Calculated properties

hybrid DFT (HSE06) gives interstitial H in amorphous Sn-Zn oxide (Sn:Zn = 1:2) (154-atom sample no. 2) (remark: a learned potential made the glass; not checked against measurements; the RPA puts such levels lower in energy; corrected for the glass's own relaxation) a (+1/-1) CTL below the CBM (minimum-energy site for each charge, hydridic H only at -1) of -0.72 eV and a thermodynamic (+1/-1) level measured downwards from the conduction band minimum, with the site optimized separately for each charge state of -0.32 eV.
DD-PBE0 gives interstitial oxygen in low-density amorphous InGaZnO4 (5.53 g/cm³) (site hosting a peroxide anion at net defect charge 0, cation–O distances 1.94 Å (Ga) and 2.19 Å (In) for one atom, 2.02 Å (Ga) and 2.14 Å (In) for the other) (remark: a learned potential made the glass; not checked against measurements, and a related check on crystals missed; a single hole may be bound too weakly; one site in one model) an E_CBM - E(0/−1) of 1.03 eV, an E_CBM - E(−1/−2) of 2.20 eV, an E(0/−1) - E_VBM of 2.49 eV and an E(−1/−2) - E_VBM of 1.32 eV.